When Ti6SnBi2 (space group P-62m) (on the lattice of Zr6SnBi2) is calculated with HISS, the near-Fermi-level density of states (DOS, window half-width ≈ 0.2 eV) is 0.471 states/eV per atom.
We ran DFT-PBEsol on MnFe3CoNi3 (space group Imm2) and found that its near-Fermi-level density of states (DOS, window half-width ≈ 0.2 eV) is 1.246 states/eV per atom, its spin polarization ratio near the Fermi energy is 19.32 % and its largest on-site spin moment is 2.509 μB.
When Pb2FeLiO6 (space group I4/m) is calculated with DFT (LDA), the near-Fermi-level density of states (DOS, window half-width ≈ 0.2 eV) is 0.325 states/eV per atom, the spin polarization ratio near the Fermi energy is -23.60 % and the largest on-site spin moment is 1.649 μB.
We ran DFT-PBEsol on Rb2KRuF6 (space group Fm-3m) (remark: doubtful: the average over energy may be far from the value at the Fermi level itself, and can even change the other way) and found that its near-Fermi-level density of states (DOS, window half-width ≈ 0.2 eV) is 0.806 states/eV per atom.
When Ag2PtY3 (space group P4/mmm) is calculated with r²SCAN+rVV10, the near-Fermi-level density of states (DOS, window half-width ≈ 0.2 eV) is 0.701 states/eV per atom.
When Ni4In3Sn2Sb (space group P3m1) (-1.2% biaxial strain in the (0001) plane) is calculated with DFT-r2SCAN, the near-Fermi-level density of states (DOS, window half-width ≈ 0.2 eV) is 0.360 states/eV per atom, the energy relative to the unstrained structure is 2.612 meV per atom and the mean in-plane stress (negative in compression) is -1.892 GPa.
When Cu4LiAl (space group C2/m) is calculated with vdW-DF2, the near-Fermi-level density of states (DOS, window half-width ≈ 0.2 eV) is 0.302 states/eV per atom.
We ran DFT-PBEsol on Ti2IrPtNi2Zn2 (space group P-4m2) and found that its near-Fermi-level density of states (DOS, window half-width ≈ 0.2 eV) is 0.613 states/eV per atom.
When Co2SrSiGe (space group I4mm) (same cell size and shape as SrRh2SiGe) is calculated with PBEsol+SOC, the near-Fermi-level density of states (DOS, window half-width ≈ 0.2 eV) is 0.672 states/eV per atom, the largest on-site spin moment is 0.314 μB and the largest magnitude of the atomic orbital moment μL is 0.012 μB.
We ran r²SCAN+rVV10 on W2P3 (space group C2/m) and found that its near-Fermi-level density of states (DOS, window half-width ≈ 0.2 eV) is 0.301 states/eV per atom.
When Zr2LaMg3 (space group P4/mmm) is calculated with vdW-DF-cx (remark: doubtful), the near-Fermi-level density of states (DOS, window half-width ≈ 0.2 eV) is 1.132 states/eV per atom.
When Ga2Au2S3Se (space group R3m) is calculated with r²SCAN+D3(BJ), the near-Fermi-level density of states (DOS, window half-width ≈ 0.2 eV) is 0.289 states/eV per atom.
We ran DFT-r2SCAN on TiPt8 (space group I4/mmm) (-2% uniaxial strain along [110]) and found that its near-Fermi-level density of states (DOS, window half-width ≈ 0.2 eV) is 0.891 states/eV per atom, its energy relative to the unstrained structure is 3.511 meV per atom and its σ (uniaxial, tension positive) is -3.626 GPa.
We ran DFT-PBEsol on rhombohedral bismuth (-1% (10-10) biaxial strain) and found that its near-Fermi-level density of states (DOS, window half-width ≈ 0.2 eV) is 0.100 states/eV per atom, its energy relative to the unstrained structure is 1.553 meV per atom and its mean in-plane stress (negative in compression) is -0.640 GPa.
When HfTa2SiC4 (space group P3m1) is calculated with DFT-PBEsol, the near-Fermi-level density of states (DOS, window half-width ≈ 0.2 eV) is 0.280 states/eV per atom, the Voigt–Reuss–Hill shear modulus is 52.52 GPa, the aggregate Young's modulus Y (VRH) is 143.8 GPa, the elastic modulus C11 is 283.5 GPa, the elastic modulus C12 is 161.8 GPa and the elastic modulus C13 is 166.5 GPa.
When Ta3ZnN (space group Cmcm) (at 6 GPa) is calculated with TM, the near-Fermi-level density of states (DOS, window half-width ≈ 0.2 eV) is 0.364 states/eV per atom.
When Ir4MoHf5 (space group P4/mmm) is calculated with DFT-PBEsol, the near-Fermi-level density of states (DOS, window half-width ≈ 0.2 eV) is 0.611 states/eV per atom.
When Pb2CuBa (space group Cmcm) is calculated with DFT-r2SCAN, the near-Fermi-level density of states (DOS, window half-width ≈ 0.2 eV) is 0.459 states/eV per atom, the Voigt–Reuss–Hill shear modulus is 22.24 GPa, the aggregate Young's modulus Y (VRH) is 56.89 GPa, the ν_VRH is 0.279, the aggregate compressional wave velocity VP is 2.901 km/s and the transverse sound velocity vt of the polycrystalline aggregate is 1.606 km/s.
We ran optB88-vdW on Ru3IrZr2 (space group R-3m) (-0.75% (0001) biaxial strain) (remark: doubtful: the average over energy may be far from the value at the Fermi level itself, and can even change the other way) and found that its near-Fermi-level density of states (DOS, window half-width ≈ 0.2 eV) is 1.106 states/eV per atom.
When W2LaSiGeC (space group P4mm) is calculated with DFT-HSE06, the near-Fermi-level density of states (DOS, window half-width ≈ 0.2 eV) is 0.273 states/eV per atom, the Voigt–Reuss–Hill shear modulus is 123.0 GPa, the aggregate Young's modulus Y (VRH) is 303.0 GPa, the elastic modulus C11 is 439.9 GPa, the elastic modulus C12 is 84.98 GPa and the elastic modulus C13 is 91.22 GPa.
When Ni4PtRu2Mn (space group P4/mmm) (same cell size and shape as MnFe2PtNi4) is calculated with mBEEF (remark: doubtful), the near-Fermi-level density of states (DOS, window half-width ≈ 0.2 eV) is 1.201 states/eV per atom, the spin polarization ratio near the Fermi energy is 27.62 % and the largest on-site spin moment is 3.323 μB.
When body-centered cubic vanadium (uniaxially strained by +1.5% along [111]) is calculated with EV93, the near-Fermi-level density of states (DOS, window half-width ≈ 0.2 eV) is 1.769 states/eV per atom and the mean Fermi speed is 3.909 10⁵ m/s.
When Ru3Nb (space group I4/mmm) (uniaxially strained by -3.6% along [001]) is calculated with DFT (LDA), the near-Fermi-level density of states (DOS, window half-width ≈ 0.2 eV) is 1.110 states/eV per atom, the mean Fermi speed is 4.291 10⁵ m/s, the energy relative to the unstrained structure is 16.03 meV per atom and the σ (uniaxial, tension positive) is -9.399 GPa.
We ran DFT (LDA) on Ag2Sb2SeS5 (space group Cm) (pressurized to 6 GPa) and found that its near-Fermi-level density of states (DOS, window half-width ≈ 0.2 eV) is 0.520 states/eV per atom.
When Co2Cu2Fe3 (space group C2/m) is calculated with MS1, the near-Fermi-level density of states (DOS, window half-width ≈ 0.2 eV) is 0.545 states/eV per atom, the spin polarization ratio near the Fermi energy is -41.23 % and the largest on-site spin moment is 2.675 μB.
We ran DFT-HSE06 on V3B2 (space group P4/mbm) (-1.6% (001) biaxial strain) and found that its near-Fermi-level density of states (DOS, window half-width ≈ 0.2 eV) is 0.195 states/eV per atom.
We ran DFT (LDA) on Bi3Hg4K (space group P4/mmm) (-4.5% (001) biaxial strain) (remark: doubtful) and found that its near-Fermi-level density of states (DOS, window half-width ≈ 0.2 eV) is 0.511 states/eV per atom.
We ran r²SCAN+rVV10 on LuYSb (space group P4/nmm) (same cell size and shape as YScSb) and found that its near-Fermi-level density of states (DOS, window half-width ≈ 0.2 eV) is 0.661 states/eV per atom.
We ran LDA (VWN) on Ni2IrCo3 (space group P2/m) and found that its near-Fermi-level density of states (DOS, window half-width ≈ 0.2 eV) is 1.282 states/eV per atom, its spin polarization ratio near the Fermi energy is -50.45 % and its largest on-site spin moment is 1.642 μB.
We ran MN15-L on Ca2Au2AsSb (space group P3m1) (+3% biaxial strain in the (0001) plane, other dimensions held) and found that its near-Fermi-level density of states (DOS, window half-width ≈ 0.2 eV) is 0.095 states/eV per atom.
When Co2TaY2 (space group Immm) (+1.5% (001) biaxial strain) is calculated with DFT-r2SCAN, the near-Fermi-level density of states (DOS, window half-width ≈ 0.2 eV) is 0.850 states/eV per atom, the energy relative to the unstrained structure is 5.217 meV per atom and the mean in-plane stress (negative in compression) is 2.868 GPa.
We ran DFT-HSE06 on CdAu3Mn (space group P21/m) and found that its near-Fermi-level density of states (DOS, window half-width ≈ 0.2 eV) is 0.269 states/eV per atom, its spin polarization ratio near the Fermi energy is -9.89 % and its largest on-site spin moment is 4.560 μB.